Computed values

Formula; System; Method; Remark; top-minus-bottom electron barrier asymmetry at D = 0, expressed as a voltage [V]
zero-bias MIM junction of FE Hf0.5Zr0.5O2(001) (Pca2_1) with Mo(110) on both sides; 8 cation planes thick, ordered alloy, bcc Mo strained to fit the film, abrupt single-domain model, polarization counted from cubic fluorite, with 1/2 O added and 1/2 H added for each outermost cation at its top interface; TASK on r2SCAN+rVV10 geometries; "not checked against measurements; such voltages were far off in lab checks, mostly with the wrong sign"; 0.13
shorted capacitor of wurtzite Al0.67Sc0.33N (0001) on Pt(111) and under Ti(0001); 8 cation planes thick, ordered alloy with zigzag chains of the rarer cation, fcc Pt and hcp Ti strained to fit the film, single domain; TASK on r2SCAN+rVV10 geometries; "not checked against measurements; an electrode reconstructed; an interface reacted; such voltages were far off in lab checks, mostly with the wrong sign"; -1.04
shorted MFM stack of RuAl(110)/o-Hf0.5Zr0.5O2(001) (Pca21)/RuAl(110); 8 cation planes thick, ordered alloy, CsCl-type RuAl strained to fit the film, abrupt single-domain model, polarization counted from cubic fluorite, with 1/2 N added for each outermost cation at its top interface; TASK on r2SCAN+rVV10 geometries; "not checked against measurements; such voltages were far off in lab checks, mostly with the wrong sign"; -0.09
short-circuited TiN(111)/wz-AlN(0001)/TiN(111) heterostructure with each electrode terminated by its Ti plane; 8 cation planes thick, rock-salt TiN strained to fit the film, abrupt single-domain model, with 2/3 N added for each outermost cation at its top interface; TASK on r2SCAN+rVV10 geometries; "not checked against measurements; an electrode reconstructed; such voltages were far off in lab checks, mostly with the wrong sign"; 0.78
FE Hf0.5Zr0.5O2(111) (Pca2_1) between (111)-oriented platinum plates with no voltage across them; 6 cation planes thick, ordered alloy, fcc Pt strained to fit the film, abrupt single-domain model, polarization counted from cubic fluorite, with 1 O added for each outermost cation at its top interface; TASK on r2SCAN+rVV10 geometries; "not checked against measurements; an electrode reconstructed; such voltages were far off in lab checks, mostly with the wrong sign"; 0.79
TaN/o-Hf0.5Zr0.5O2/TaN stack in short circuit ((001)-oriented Pca2_1 film, Ta-terminated (111) electrodes); 8 cation planes thick, ordered alloy, rock-salt TaN strained to fit the film, abrupt single-domain model, polarization counted from cubic fluorite, with 1/2 O removed and 1/2 F added for each outermost cation at its top interface; RPBE on r2SCAN+rVV10 geometries; "not checked against measurements; an electrode reconstructed; such voltages were far off in lab checks, mostly with the wrong sign"; 0.06
short-circuited TiN(111)/wz-Al0.67Sc0.33N(0001)/TiN(111) heterostructure with each electrode terminated by its Ti plane; 8 cation planes thick, ordered alloy with zigzag chains of the rarer cation, rock-salt TiN strained to fit the film, abrupt single-domain model, with 1/3 N removed and 1/3 O added for each outermost cation at its top interface; LDA on r2SCAN+rVV10 geometries; "not checked against measurements; the electrode is strained by up to 5.6%; a band edge may be pinned at the Fermi level; such voltages were far off in lab checks, mostly with the wrong sign"; -0.52
a shorted capacitor of wurtzite Al0.67Sc0.33N (0001) between W(110) electrodes; 8 cation planes thick, ordered alloy with zigzag chains of the rarer cation, bcc W strained to fit the film, abrupt single-domain model, with 1/3 N added for each outermost cation at its top interface; PBEsol on r2SCAN+rVV10 geometries; "not checked against measurements; such voltages were far off in lab checks, mostly with the wrong sign"; 0.17
Pca2_1 Hf0.5Zr0.5O2(001) ferroelectric capacitor with Si-terminated CoSi2(001) electrodes under short-circuit boundary conditions; 8 cation planes thick, ordered alloy, fluorite-type CoSi2 strained to fit the film, abrupt single-domain model, polarization counted from cubic fluorite, with 1/2 O removed and 1/2 F added for each outermost cation at its top interface; LDA on r2SCAN+rVV10 geometries; "not checked against measurements; the electrode is strained by up to 5.1%; such voltages were far off in lab checks, mostly with the wrong sign"; -0.03
a shorted capacitor of wurtzite Al0.67Sc0.33N (0001) on Pt(111) and under Hf-ended HfN(111); 8 cation planes thick, ordered alloy with zigzag chains of the rarer cation, fcc Pt and rock-salt HfN strained to fit the film, abrupt single-domain model; PBEsol on r2SCAN+rVV10 geometries; "not checked against measurements; a band edge may be pinned at the Fermi level; such voltages were far off in lab checks, mostly with the wrong sign"; -1.20
TiN/o-Hf0.5Zr0.5O2/TiN stack in short circuit ((001)-oriented Pca2_1 film, Ti-terminated (111) electrodes); 8 cation planes thick, ordered alloy, rock-salt TiN strained to fit the film, single domain, polarization counted from cubic fluorite, with Ge in place of all the outermost cations at its top interface; PBEsol on r2SCAN+rVV10 geometries; "not checked against measurements; an interface reacted; such voltages were far off in lab checks, mostly with the wrong sign"; 1.39
IrO2/o-Hf0.5Zr0.5O2/IrO2 stack in short circuit ((001)-oriented Pca2_1 film, O-terminated (100) electrodes); 8 cation planes thick, ordered alloy, rutile IrO2 strained to fit the film, abrupt single-domain model, polarization counted from cubic fluorite, with 1/2 O added and 1/2 H added for each outermost cation at its top interface; LDA on r2SCAN+rVV10 geometries; "not checked against measurements; sensitive to spin; such voltages were far off in lab checks, mostly with the wrong sign"; 1.42
short-circuited IrAl/PbZr0.5Ti0.5O3/IrAl (001) heterostructure with Ir-terminated IrAl and with PbZr0.5Ti0.5O3 in the tetragonal P4mm phase; 16 cation planes thick, ending in (Zr,Ti)O2 below and PbO above, ordered alloy, CsCl-type IrAl strained to fit the film, abrupt single-domain model; PBEsol on r2SCAN+rVV10 geometries; "not checked against measurements; the electrode is strained by up to 5.7%; sensitive to the k-mesh; carriers spilled into the film in r2SCAN+rVV10, so barriers and fields reflect a pinned band edge, not the interface; such voltages were far off in lab checks, mostly with the wrong sign"; 0.73
metal-ferroelectric-metal stack of (001)-oriented P4mm PbZr0.5Ti0.5O3 and Au(001) electrodes at zero bias; 16 cation planes thick, ending in (Zr,Ti)O2 below and PbO above, ordered alloy, fcc Au strained to fit the film, abrupt single-domain model; TASK on r2SCAN+rVV10 geometries; "not checked against measurements; sensitive to the k-mesh; such voltages were far off in lab checks, mostly with the wrong sign"; 0.36
zero-bias MIM junction of FE ZrO2(001) (Pca2_1) with Mo(110) on both sides; 8 cation planes thick, bcc Mo strained to fit the film, abrupt single-domain model, polarization counted from cubic fluorite, with 1/2 N added for each outermost cation at its top interface; PBEsol on r2SCAN+rVV10 geometries; "not checked against measurements; such voltages were far off in lab checks, mostly with the wrong sign"; -0.21
metal-ferroelectric-metal stack of (001)-oriented P4mm PbZr0.5Ti0.5O3 and Rh(001) electrodes at zero bias; 16 cation planes thick, ending in (Zr,Ti)O2 below and PbO above, ordered alloy, fcc Rh strained to fit the film, single domain; PBEsol on r2SCAN+rVV10 geometries; "not checked against measurements; the electrode is strained by up to 6.0%; an interface reacted; such voltages were far off in lab checks, mostly with the wrong sign"; 0.11
zero-bias MIM junction of FE ZrO2(111) (Pca2_1) with Ru(0001) on both sides; 6 cation planes thick, hcp Ru strained to fit the film, abrupt single-domain model, polarization counted from cubic fluorite, with 1 O added for each outermost cation at its top interface; r2SCAN+rVV10; "not checked against measurements; such voltages were far off in lab checks, mostly with the wrong sign"; 0.54
zero-bias MIM junction of FE Hf0.5Zr0.5O2(001) (Pca2_1) with W(110) on both sides; 8 cation planes thick, ordered alloy, bcc W strained to fit the film, abrupt single-domain model, polarization relative to cubic fluorite, Ti replacing the metal in the top electrode's first plane; r2SCAN+rVV10; "not checked against measurements; a band edge is near the Fermi level in r2SCAN+rVV10, so carriers may spill into the film; electrons in the film probably pin an interface's barrier; such voltages were far off in lab checks, mostly with the wrong sign"; -1.01
shorted capacitor of polar (Pca21) ZrO2 (001) on Ti-ended TiN(111) and under Mo(110); 8 cation planes thick, rock-salt TiN and bcc Mo strained to fit the film, abrupt single-domain model, polarization counted from cubic fluorite; PBEsol on r2SCAN+rVV10 geometries; "not checked against measurements; a band edge is near the Fermi level in r2SCAN+rVV10, so carriers may spill into the film; electrons in the film probably pin an interface's barrier; such voltages were far off in lab checks, mostly with the wrong sign"; 0.78